Computed values

Formula, Symmetry, Theory, Valence band edge splitting ΔEv between spin channels [eV], Opposite-spin conduction band edge above the CBM [eV]
NaCuCdF6, "P-31c, #163", DFT (r2SCAN), 0.22, 3.32